When MgCdHgSe3 [P-4m2] is calculated with r²SCAN, the formation enthalpy is -0.82 eV per atom.

When orthorhombic Li3Se2TaTe2 [Cmm2] is calculated with PBEsol, the formation enthalpy is -0.79 eV per atom.

When hexagonal niobium nitride (Nb3N) [P-6m2] is calculated with PET-MAD-S 1.6 (machine-learned potential), the formation enthalpy is -0.54 eV per atom.

We ran PBEsol on monoclinic ordered Cd0.25Zn0.75Te [Pm] and found that its formation enthalpy is -0.38 eV per atom.

When rhombohedral niobium tungsten oxide (NbW3O8) [R3m] is calculated with rVV10, the formation enthalpy is -2.13 eV per atom.

We ran SCAN+rVV10 on hexagonal Hf2NSe [P63/mmc] (remark: doubtful: it includes the strain energy of another functional's geometry) and found that its formation enthalpy is -1.51 eV per atom.

We ran HSE06 on cubic Sr2AgZn intermetallic [Fm-3m] (remark: doubtful: it includes the strain energy of another functional's geometry) and found that its formation enthalpy is -0.15 eV per atom.

We ran PBEsol on orthorhombic SnS2 (tin disulfide) [Pbcn] and found that its formation enthalpy is -0.28 eV per atom. When SnS2 (berndtite, P-3m1) is measured, the formation enthalpy is -40 kcal/mol, or -0.578 eV/atom.

We ran PBEsol on hexagonal Pt5In intermetallic [P-62m] and found that its formation enthalpy is -0.19 eV per atom.

When orthorhombic Ba2As2O7 (barium pyroarsenate) [Imma] is calculated with TM (remark: doubtful: it includes the strain energy of another functional's geometry), the formation enthalpy is -1.90 eV per atom.

When monoclinic copper cadmium aluminum sulfide (CuCdAlS3) [Cm] is calculated with SevenNet-0 (machine-learned potential), the formation enthalpy is -0.74 eV per atom.

We ran rVV10 on trigonal Hf2S4Se6Sn3 [P3m1] and found that its formation enthalpy is -0.80 eV per atom.

When monoclinic zirconium tungsten oxide (ZrWO4) [Pc] is calculated with LDA (remark: doubtful: it includes the strain energy of another functional's geometry), the formation enthalpy is -2.89 eV per atom.

When tetragonal HfCuSn intermetallic [P4/nmm] is calculated with PBEsol, the formation enthalpy is -0.26 eV per atom.

When tetragonal BaSrAg intermetallic [I4mm] is calculated with HSE06, the formation enthalpy is -0.15 eV per atom.

We ran SevenNet-l3i5 (machine-learned potential) on tetragonal barium palladium aluminum silicide (BaPdAlSi2) [I4mm] and found that its formation enthalpy is -0.54 eV per atom.